With DFT-PBEsol, we obtain for the (0001) rhombohedral AlGaO₃ surface [R3̄, #148] (slab thickness = 17.7 Å) a mean distance to the nearest neighbour of 1.868 Å, a distance between the film's outermost nuclei of 15.73 Å and a shortest distance between two atoms of 1.775 Å.

With DFT-PBE, we obtain for oxygen on the nitrogen site (O_N) (site 2 of 6) in monoclinic Al₅GaN₆ [Cm, #8] (1 out of 18) a lattice constant a of 11.56 Å, a lattice constant b of 3.154 Å, a lattice constant c of 7.462 Å, a mean distance from the doped site to its 4 nearest neighbours of 1.981 Å and a change in volume per atom of 1.286 %.

Calculations on cubic SnAgCu₂ [Fm3̄m, #225] with DFT-PBEsol yield a volume of 15.3 Å³ per atom.

Calculations on monoclinic GeCSi₁₀ [Cm, #8] with SCAN (remark: doubtful: it includes the strain energy of another functional's geometry) yield an energy of formation of 0.17 eV per atom.